First-principles data

We ran r2SCAN+rVV10 with HSE06 band edges on WO₃ (001) (P4/nmm) grown on LiCl (100) (Fm3̄m) and found that its valence band discontinuity ΔE_v (positive if higher in WO₃) is -1.32 eV and its conduction band discontinuity ΔE_c (positive if higher in WO₃) is -7.55 eV.
When Gd₃BiO₃ (100) (C2/m) grown on GaP (100) (F4̄3m) is calculated with r2SCAN+rVV10 with HSE06 band edges (remark: 4f levels left out), the valence band discontinuity ΔE_v (positive if higher in Gd₃BiO₃) is 1.71 eV and the conduction band discontinuity ΔE_c (positive if higher in Gd₃BiO₃) is 0.123 eV.
We ran r2SCAN+rVV10 with HSE06 band edges on KMgF₃ (110) (Pm3̄m) grown on BaSrTi₂O₆ (100) (I4mm) [perovskite (110)], fit 2 and found that its valence band discontinuity ΔE_v (positive if higher in KMgF₃) is -3.28 eV and its conduction band discontinuity ΔE_c (positive if higher in KMgF₃) is 3.21 eV.
We ran r2SCAN+rVV10 with HSE06 band edges on MgBr₂ (0001) (P3̄m1) grown on NaNO₃ (0001) (R3̄c) and found that its valence band discontinuity ΔE_v (positive if higher in MgBr₂) is 0.364 eV and its conduction band discontinuity ΔE_c (positive if higher in MgBr₂) is 0.693 eV.